Q: What does r2SCAN+rVV10 give for a freestanding (010)-oriented film of θ-phase Al2O3 (C2/m, 3 cation layers thick) (Miller indices referred to a 11.8 × 2.9 × 5.6 Å cell, clean surface) (remark: not checked against measurements; the film left that phase as it relaxed, and what it became depends on the search)?
A: The effective coordination number in cation layer 1 from the surface, averaged over both faces is 3.7 and the effective coordination number in cation layer 2 from the surface, averaged over both faces is 4.3.

Q: What does r2SCAN+rVV10 give for a slab model of the monoclinic ZrO2 (-111) surface (P21/c, free-standing, 5 cation layers) (εxx = εyy = -3%, clean slab) (remark: not checked against measurements)?
A: The effective coordination number in cation layer 1 from the surface, averaged over both faces is 5.9, the effective coordination number in cation layer 2 from the surface, averaged over both faces is 6.8 and the effective coordination number in cation layer 3 from the surface, averaged over both faces is 6.8.

Q: What does r2SCAN+rVV10 give for a free-standing (110) film of 8 cation layers cut from monoclinic (P21/c) HfO2 (with 1 HCl taken up on each face per 38 Å² cell) (remark: not checked against measurements)?
A: The effective coordination number in cation layer 1 from the surface, averaged over both faces is 5.9, the effective coordination number in cation layer 2 from the surface, averaged over both faces is 6.8, the effective coordination number in cation layer 3 from the surface, averaged over both faces is 6.7 and the effective coordination number in cation layer 4 from the surface, averaged over both faces is 6.8.

Q: What does r2SCAN+rVV10 give for a free-standing (111) film of 5 cation layers cut from monoclinic (P21/c) Hf0.5Zr0.5O2 (Hf and Zr in alternate planes, with 1 NH3 taken up on each face per 49 Å² cell) (remark: not checked against measurements)?
A: The effective coordination number in cation layer 1 from the surface, averaged over both faces is 5.9, the effective coordination number in cation layer 2 from the surface, averaged over both faces is 6.65 and the effective coordination number in cation layer 3 from the surface, averaged over both faces is 6.7.